First-principles data

SiGe3S8 in I-42m by r2SCAN+D3(BJ) -> mean atomic volume 21.8 Å³ per atom
Mn2Al5 in R-3m, Cr substituting for Mn, 1 in 8 by DFT (PBEsol) -> near-Fermi-level density of states (DOS, window half-width ≈ 0.4 eV) 0.546 states/eV per atom
PtCoSr3O6 in R-3c, Al-on-Co substitution, 1 of 4 replaced by HSE06 hybrid DFT -> total spin moment per cell 8 μB, maximum site-projected spin moment 2.686 μB
Zn4S2SeTe in Pm, Cl-on-S substitution (site 1 of 2), biaxial ε∥ = -2.4% in (001) ∥ {10-10}_hex of the parent lattice, 1 of every 8 by r2SCAN meta-GGA (remark: doubtful: it includes the strain energy of another functional's geometry) -> ΔE_sub 1.52 eV
TiTaNiAu in P4mm, (110) surface, 4.5 Å film by TASK -> near-Fermi-level density of states (DOS, window half-width ≈ 0.2 eV) 0.799 states/eV per atom
Pd4Au3In2 in C2/m by r2SCAN meta-GGA -> mean Pd–neighbor distance (12 nearest neighbors) 2.887 Å
Ba2ZrFeO6 in Fm-3m by DFT (PBEsol) -> unit-cell edge length a 7.980 Å
GaIn3As3Sb in P1, neutral As self-interstitial, 32-atom host supercell by DFT-LDA -> total spin moment per cell 0.944 μB, maximum site-projected spin moment 0.334 μB
Zn8S4Se3Te in P3m1, neutral Se monovacancy (site 2 of 3), 48-atom supercell, referenced to the pure elements by PET-OMAD-S+D3(BJ) (machine-learned potential) -> defect formation energy 3.11 eV
(11-20) SnInSb surface in P3m1, film thickness 4.3 Å by DFT-LDA -> near-Fermi-level density of states (DOS, window half-width ≈ 0.2 eV) 0.300 states/eV per atom
Bi2Pt2O7 in Fd-3m, Ga substituting for Pt, 1 in 8 by r2SCAN meta-GGA -> ΔE_sub -3.13 eV
Pb3Zr5Se in P6_3/mcm, Te-on-Se substitution, 1 of 4 replaced by r2SCAN meta-GGA -> near-Fermi-level density of states (DOS, window half-width ≈ 0.4 eV) 0.469 states/eV per atom